Q: What does HSE06 give for V2ZnN in R-3m?
A: The N(E) within ~0.2 eV of E_F is 0.411 states/eV per atom and the mean Fermi velocity ⟨v_F⟩ is 4.466 10⁵ m/s.

Task: estimate the r2SCAN+SOC result for tetragonal Pt1 Rh2 W3 in P4/mmm.
Answer: N(E) within ~0.2 eV of E_F 0.470 states/eV per atom

Q: What does r²SCAN give for cubic C1 Hf3 Mg1 in Pm3̄m?
A: The N(E) within ~0.2 eV of E_F is 0.407 states/eV per atom, the orientationally averaged unscreened plasma frequency is 3.938 eV and the orientation-averaged ρλ product is 16.52 10⁻¹⁶ Ω m².

Task: estimate the HSE06 result for orthorhombic Pt2 Ta1 in Immm ([100]–[010] shear strain: +3.6%).
Answer: N(E) within ~0.2 eV of E_F 0.419 states/eV per atom, mean Fermi velocity ⟨v_F⟩ 7.407 10⁵ m/s, elastic strain energy 10.53 meV per atom and shear component of the stress tensor 5.908 GPa

Q: What does optB86b-vdW give for cubic Ag1 Hf1 Zn2 in F4̄3m?
A: The N(E) within ~0.2 eV of E_F is 0.363 states/eV per atom and the mean Fermi velocity ⟨v_F⟩ is 6.716 10⁵ m/s.

Q: What does HSE06 give for cubic Ge1 Ni1 Pd1 Zr1 in F4̄3m?
A: The N(E) within ~0.2 eV of E_F is 0.316 states/eV per atom and the mean Fermi velocity ⟨v_F⟩ is 5.662 10⁵ m/s.

Task: estimate the OFR2 result for Sr2LaSi6 in P6/mmm (remark: doubtful).
Answer: N(E) within ~0.2 eV of E_F 0.554 states/eV per atom

Task: estimate the SOGGA result for monoclinic C2 Ge3 Pb5 in Cm.
Answer: N(E) within ~0.2 eV of E_F 0.154 states/eV per atom

Q: What does vdW-DF2 give for Ru3CN2 in Amm2 (on the lattice of Ta3CN2)?
A: The N(E) within ~0.2 eV of E_F is 0.825 states/eV per atom.

Task: estimate the BEEF-vdW result for TaCr2 in Fd-3m (-2% uniaxial strain along [111]).
Answer: N(E) within ~0.2 eV of E_F 1.032 states/eV per atom, elastic strain energy 4.126 meV per atom and axial stress under uniaxial loading (tensile positive) -4.748 GPa

Q: What does PBEsol give for rhombohedral B2 Pd3 in R3̄c?
A: The N(E) within ~0.2 eV of E_F is 0.168 states/eV per atom, the Hill-averaged shear modulus G_H is 63.82 GPa, the E_VRH is 173.1 GPa, the second-order elastic constant C11 is 265.5 GPa, the second-order elastic constant C12 is 138.5 GPa and the second-order elastic constant C13 is 188.3 GPa.

Q: What does HSE06 give for tetragonal Er2 O2 Sb1 in I4/mmm?
A: The N(E) within ~0.2 eV of E_F is 0.107 states/eV per atom, the spin polarization P close to the Fermi level is 0.00 % and the largest local spin magnetic moment μ_spin is 2.966 Bohr magnetons.

Task: estimate the PBEsol result for rhombohedral Al2 B3 N3 P2 in R3m.
Answer: N(E) within ~0.2 eV of E_F 0.115 states/eV per atom

Q: What does LDA give for monoclinic Mo1 Nb3 W4 in Cm?
A: The N(E) within ~0.2 eV of E_F is 0.451 states/eV per atom.

Task: estimate the v2-sregTM result for hexagonal Nb4 S1 Se3 in P6̄m2 (external pressure of 10 GPa) (remark: doubtful: the average over energy may be far from the value at the Fermi level itself, and can even change the other way).
Answer: N(E) within ~0.2 eV of E_F 0.500 states/eV per atom

Q: What does LDA (VWN) give for tetragonal Co2 Hf1 Si2 in I4/mmm ([100]–[001] shear strain: +1.2%)?
A: The N(E) within ~0.2 eV of E_F is 0.523 states/eV per atom.